| Formula | Space group | System | Theory | Frequency below which heat is carried in 100 nm grains (50%) [cm-1] | Frequency below which heat is carried in 100 nm grains (90%) [cm-1] |
|---|---|---|---|---|---|
| γ-FeO(OH) | Cmc2$_{1}$, #36 | at a temperature of 300 K | r2SCAN+U+rVV10 | 117 | 304 |
| Ca$_{5}$Al$_{2}$Sb$_{6}$ | Pbam, #55 | at a temperature of 300 K | r2SCAN+rVV10 | 52 | 103 |
| quartz-type BAsO4 | P3121 | at 600 K | r2SCAN meta-GGA | 83 | 209 |
| Te$_{2}$O$_{3}$F$_{2}$ | P$\bar{1}$, #2 | at a temperature of 300 K | r2SCAN+rVV10 | 51 | 297 |